First-principles data

Within hybrid DFT (HSE06), PdNiZr4Ge2Si2 in Cm is found to have a calculated band gap of 0.00 eV.
NiO2F in C2221 was studied in DFT (PBEsol), where its calculated band gap equals 0.00 eV.